Crystal; System; Functional; Remark; Result
freestanding HfO₂ membrane with (111) faces and 2 cation layers, derived from the centrosymmetric Pbcn polymorph; Miller indices referred to a 4.9 × 5.7 × 5.2 Å cell, clean surface; one-shot HSE06 on r2SCAN+rVV10 orbitals and geometries; "not checked against measurements; the k-mesh can miss a band edge"; electron affinity E_vac − EC (bulk EC, avg. of both faces) 1.61 eV
a free-standing (001) film of 6 cation layers cut from monoclinic (P21/c) Hf0.5Zr0.5O2; Hf and Zr in alternate planes, with 1 HCl taken up on each face per 27 Å² cell; r2SCAN+rVV10; "not checked against measurements; sensitive to the arrangement of H; the k-mesh can miss a band edge"; "χ (from bulk CBM, face with higher E_vac) 3.81 eV; electron affinity measured from the bulk EC to the lower of the two surface vacuum levels 3.13 eV"
unsupported (011) nanosheet comprising 8 cationic layers of orthorhombic Pca21-ZrO₂; Ps along c, 1 × (F⁻ on the + face, H⁺ on the − face) adsorbed per cell of area 38 Å²; one-shot HSE06 on r2SCAN+rVV10 orbitals and geometries; "not checked against measurements; sensitive to the arrangement of H; the k-mesh can miss a band edge"; "electron affinity from the bulk CBM at the positive polar surface 3.63 eV; bulk-referenced electron affinity (negative polarization face) 1.25 eV"